Simulation summary

Task: estimate the GGA-PBEsol result for SrMgAgSn2 (I-4m2).
Answer: bulk modulus 50 GPa

Q: What does GGA-PBEsol give for Mg2Cd3Te5 (I-4m2)?
A: The bulk modulus is 39 GPa.

Task: estimate the PET-OMAD-S (machine-learned potential) result for orthorhombic Zr₂Pd₄HgAu intermetallic (No. 65).
Answer: bulk modulus 162 GPa

Task: estimate the r²SCAN result for monoclinic Au₂HgGeS₂Te₂ (No. 5).
Answer: bulk modulus 19 GPa

Task: estimate the rVV10 result for MgThI6 (P-31m).
Answer: bulk modulus 13 GPa

Task: estimate the PET-MAD-S 1.6 (machine-learned potential) result for tetragonal cesium strontium fluoride (Cs₂SrF₄) (No. 139).
Answer: bulk modulus 34 GPa

Q: What does GGA-PBEsol give for CaScCo2Pb2 (P-3m1)?
A: The bulk modulus is 69 GPa.

Task: estimate the r²SCAN result for cubic magnesium yttrium carbide (MgY₃C) (No. 221).
Answer: bulk modulus 68 GPa

Task: estimate the HSE06+D3(BJ) result for monoclinic ordered In₀.₅Ga₀.₅S₀.₂₅Te₀.₇₅ (No. 6).
Answer: bulk modulus 29 GPa

Task: estimate the r²SCAN result for orthorhombic TiGeO₄ (No. 65).
Answer: bulk modulus 240 GPa

Task: estimate the SevenNet-0 (machine-learned potential) result for triclinic BaAu₂SiO₃Se (No. 1).
Answer: bulk modulus 20 GPa

Q: What does GGA-PBEsol give for Cu2AgAu (P2/m)?
A: The bulk modulus is 153 GPa.